Q: What does r2SCAN give for an O atom (bonded to 2 In and 1 Ga; 2.73 Å from the defect) at an O vacancy holding two H (charge 0; as two H on metals; the missing O was bonded to 2 In and 2 Ga; nearest metals Ga at 1.8 Å, In at 2.1 Å, Ga at 2.4 Å, In at 2.5 Å and In at 3.6 Å) in a-InGaZnO4 model prepared by cooling at 270 K/ps (remark: not checked against measurements; a learned potential made the glass; with the core hole its sign may differ)?
A: The initial-state O 1s binding-energy shift (relative to its element's mean in the defect-free film) is 0.28 eV and the initial-state O 1s binding-energy shift (relative to the same atom without the defect) is 0.02 eV.